First-principles data

TmLuS2Br2 (Pmm2) / r2SCAN+rVV10 / m$_{h}$* (DOS): 1.2 m0 / valence band effective density of states N$_{v}$ at 300 K: 3.3e+19 cm⁻³ / energy spacing of the two uppermost valence bands: 0.01 eV
Sr4RhTaO8 (Cmmm) / r2SCAN with spin–orbit coupling / band gap E$_{g}$ including spin-orbit coupling (r2SCAN): 1.92 eV